First-principles data

| crystal | space group | method | result |
|---|---|---|---|
| NbRhGa | P-6m2 | r²SCAN | imaginary part of the dielectric constant due to interband transitions at 0.5 eV 9.7; imaginary part of the dielectric constant due to interband transitions at 0.75 eV 3.8; imaginary part of the dielectric constant due to interband transitions at 1 eV 8.0; imaginary part of the dielectric constant due to interband transitions at 1.25 eV 15; imaginary part of the dielectric constant due to interband transitions at 1.5 eV 26; imaginary part of the dielectric constant due to interband transitions at 2 eV 33 |
| Sc4SnGeC | Cmcm | r²SCAN | imaginary part of the dielectric constant due to interband transitions at 0.5 eV 21; imaginary part of the dielectric constant due to interband transitions at 0.75 eV 25; imaginary part of the dielectric constant due to interband transitions at 1 eV 18; imaginary part of the dielectric constant due to interband transitions at 1.25 eV 15; imaginary part of the dielectric constant due to interband transitions at 1.5 eV 17; imaginary part of the dielectric constant due to interband transitions at 2 eV 20 |
| MnFeGe | P-62m | r²SCAN | imaginary part of the dielectric constant due to interband transitions at 0.5 eV 24; imaginary part of the dielectric constant due to interband transitions at 0.75 eV 26; imaginary part of the dielectric constant due to interband transitions at 1 eV 28; imaginary part of the dielectric constant due to interband transitions at 1.25 eV 34; imaginary part of the dielectric constant due to interband transitions at 1.5 eV 37; imaginary part of the dielectric constant due to interband transitions at 2 eV 25 |
| BaPd2SnSb | P4/nmm | r²SCAN | imaginary part of the dielectric constant due to interband transitions at 0.5 eV 38; imaginary part of the dielectric constant due to interband transitions at 0.75 eV 30; imaginary part of the dielectric constant due to interband transitions at 1 eV 30; imaginary part of the dielectric constant due to interband transitions at 1.25 eV 29; imaginary part of the dielectric constant due to interband transitions at 1.5 eV 20; imaginary part of the dielectric constant due to interband transitions at 2 eV 10 |
| EuCd2As2 | P-3m1 | r2SCAN+rVV10 | imaginary part of the dielectric constant due to interband transitions at 3 eV 14; imaginary part of the dielectric constant due to interband transitions at 5 eV 10 |
| BaMg2Sn4 | Immm | r²SCAN | imaginary part of the dielectric constant due to interband transitions at 0.5 eV 21; imaginary part of the dielectric constant due to interband transitions at 0.75 eV 14; imaginary part of the dielectric constant due to interband transitions at 1 eV 8.9; imaginary part of the dielectric constant due to interband transitions at 1.25 eV 11; imaginary part of the dielectric constant due to interband transitions at 1.5 eV 16; imaginary part of the dielectric constant due to interband transitions at 2 eV 24 |
| Ba3AlGe3 | Imm2 | r²SCAN | imaginary part of the dielectric constant due to interband transitions at 3 eV 14; imaginary part of the dielectric constant due to interband transitions at 5 eV 6.4 |
| LaMgAu4Ga2 | R-3m | r²SCAN | imaginary part of the dielectric constant due to interband transitions at 3 eV 12; imaginary part of the dielectric constant due to interband transitions at 5 eV 6.2 |